| formula | symmetry | theory | energy of formation [eV/atom] |
|---|---|---|---|
| CaCu2O3 | Pmmn | PBE | -1.36 |